Computed values

monoclinic CaCoS2O8 in C2/m, parallel spins by DFT (PBEsol) → mean atomic volume 12.2 Å³ per atom
monoclinic WRe3P6Sb2 in Cm by DFT (PBEsol) → mean atomic volume 16.0 Å³ per atom
cubic Ba2UMnO6 in Fm-3m by SOGGA11 → mean atomic volume 15.7 Å³ per atom
AgTlS2 in R-3m by r2SCAN meta-GGA → mean atomic volume 20.7 Å³ per atom
monoclinic Al2SSeTe in Cm by HSE06 hybrid DFT → mean atomic volume 26.8 Å³ per atom
tetragonal Pb2LiCuS2F2 in P-4m2, ε_biax = -3.6% in the (001) plane by rSCAN → mean atomic volume 16.4 Å³ per atom
tetragonal La4Pb2O in I4/mmm, -3.6% [100] uniaxial strain by PET-OMat-S (machine-learned potential) → mean atomic volume 30.2 Å³ per atom
cubic RaCaScBiO6 in F-43m by HSE06 hybrid DFT → mean atomic volume 14.4 Å³ per atom